compound; space group; case; theory; m_e* [mₑ]
HfS₃; P2₁/m, monoclinic; ε = +3% along [100], all other strain components zero; rev-vdW-DF2; 0.63
tetragonal Pb₃O₄; -; -; optB88-vdW; 0.35
Cu₃AgTiTe₄; I222, orthorhombic; biaxially strained by -1.6% in the (001) plane; GLLB-SC; 0.77
KAg₂PCl₆; R3, rhombohedral; biaxially strained by +1% in the (0001) plane; DFT-PBEsol; 1.20